First-principles data

formula	symmetry	system	functional	electronic density of states near the Fermi level (within about 0.2 eV) [states/eV per atom]
Al₃Hf₂Zr₂	P6/mmm	+2% (0001) biaxial strain, out-of-plane dimension fixed	N12-SX	0.289